compound; space group; case; method; remark; result; expt.
Ge1 Pd2 Si1 Ti2; R3m; biaxial ε∥ = +2.4%, (0001) plane; r²SCAN; -; (0001) out-of-plane strain -1.681 %; -
t-HfO2; -; biaxial ε∥ = +1.5%, (110) plane; PBEsol; without LO-TO splitting; highest phonon wavenumber at q = 0 (without LO–TO splitting) 657 cm-1; unstrained HfO2 (monoclinic, P21/c): highest zone-centre phonon 774 cm⁻¹ (highest Raman-active mode, Raman spectroscopy)